crystal; symmetry; case; functional; remark; defect formation enthalpy ΔH_f [eV]
Ga6P4AsSb; P3m1; neutral v_{P} (site 1 of 4), 36-atom simulation cell, with respect to the elemental phases; r²SCAN; -; 3.61
In5Al; Fmmm; neutral Al_{In} (10-fold site), in the indium-rich limit, using a cell of 24 atoms; r²SCAN; doubtful; -0.14
AuCuSn2; P-3m1; neutral Cu vacancy (next to 1 Au, 1 Cu and 6 Sn), 36-atom cell, from the pure elements; r2SCAN+D3(BJ)-ATM; -; 0.35
MgYScAl; F-43m; neutral Y_{Al}, 32-atom simulation cell, with respect to the elemental phases; r2SCAN-L; doubtful: it includes the strain energy of another functional's geometry; 2.51
AlBr4; P-1; neutral H_{i}, 30-atom simulation cell, with respect to the elemental phases; rVV10; -; 2.22
Cd2ZnSSe2; P3m1; neutral H_{i}, 36-atom simulation cell, with respect to the elemental phases; PET-MAD-S 1.6 (machine-learned potential); -; 1.39
Sc4CoSb; C2/c; neutral Sb-on-Sc antisite (13-fold site), 24-atom cell, from the pure elements; LDA; doubtful: it includes the strain energy of another functional's geometry; -1.79
SrAuF4; I4/mcm; neutral Au interstitial, 24-atom cell, from the pure elements; HSE06; doubtful: it includes the strain energy of another functional's geometry; 0.71
ZrTi3N; Pm-3m; neutral v_{N}, 35-atom simulation cell, with respect to the elemental phases; r²SCAN; -; 3.98
HfZrBi; I4mm; neutral Zr_{Bi}, 27-atom simulation cell, with respect to the elemental phases; PET-MAD-S 1.6 (machine-learned potential); -; 1.02
CsMg2Zn2As3; P-4m2; neutral v_{As} (4-fold site), 32-atom simulation cell, with respect to the elemental phases; HSE06; doubtful: it includes the strain energy of another functional's geometry; 2.67
Ca2SnBi4; I4/mmm; neutral Bi vacancy, 28-atom cell, from the pure elements; SOGGA; doubtful: it includes the strain energy of another functional's geometry; 1.11